Computed values

| formula | symmetry | system | theory | remark | substitution energy [eV] |
|---|---|---|---|---|---|
| Ag3TiF7 | R3m | Bi substituting for Ti, 1 in 4 | DFT-PBEsol | - | 6.27 |
| L21 AlCu₂Ti | - | Ni replacing Cu (NiCu), on 1 of 16 sublattice sites | SevenNet-0 (machine-learned potential) | - | -0.81 |
| NbS₂H | - | Te replacing S (TeS) in a sheet, on 1 of 18 sublattice sites | DFT-HSE06 | - | 0.75 |
| TaCs₂BrI₅ | I4mm, tetragonal | Te replacing Br (TeBr), on 1 of 4 sublattice sites | PET-MAD-S 1.6 (machine-learned potential) | - | 0.87 |
| BaSi2 | P4332 | La substituting for Ba, 1 in 8 | PET-MAD-S 1.6 (machine-learned potential) | - | -0.10 |
| In₆NPAs₄ | Pm, monoclinic | Si replacing As (SiAs) (site 2 of 4), on 1 of 8 sublattice sites | DFT-r2SCAN | - | 1.74 |
| Ir₉ZrHf₂ | P4/mmm, tetragonal | Ta replacing Hf (TaHf), on 1 of 4 sublattice sites | vdW-DF-C09 | doubtful: it includes the strain energy of another functional's geometry | 0.30 |
| VNb₂CN₂ | P3m1, trigonal | S replacing C (S_C) (6-fold site), on 1 of 8 sublattice sites | PET-MAD-S 1.6 (machine-learned potential) | - | 1.66 |
| cinnabar-phase CdTe | - | Bi replacing Cd (BiCd), on 1 of 12 sublattice sites | DFT-HSE06 | doubtful: it includes the strain energy of another functional's geometry | 2.23 |
| GeSe₂ | I-42d, tetragonal | Te replacing Se (TeSe), on 1 of 32 sublattice sites | DFT-PBEsol | - | 0.46 |
| A15 Mo₃Si | - | W replacing Mo (WMo), on 1 of 24 sublattice sites | r2SCAN+SOC | doubtful: it includes the strain energy of another functional's geometry | 0.40 |
| RuIr3 | P-6m2 | Cu substituting for Ir (next to 12 Ir), 1 in 27 | DFT-HSE06 | doubtful: it includes the strain energy of another functional's geometry | 0.31 |
| Th3P4-type Hf₃N₄ | - | Cu replacing Hf (CuHf), on 1 of 12 sublattice sites | DFT (LDA) | doubtful: it includes the strain energy of another functional's geometry | 8.14 |
| Ir₃Ba₂O₉ | I23, cubic | F replacing O (FO) (site 1 of 2), on 1 of 18 sublattice sites | DFT-PBEsol | - | -0.94 |
| NbTi₅ZrN₇ | Cm, monoclinic | P replacing N (PN) (site 1 of 7), on 1 of 21 sublattice sites | MACE-MPA-0 (machine-learned potential) | - | 2.15 |
| Nb₄Ta₃ | I4/mmm, tetragonal | Mo replacing Ta (MoTa) (site 1 of 2), on 1 of 15 sublattice sites | DFT-PBEsol | - | -0.25 |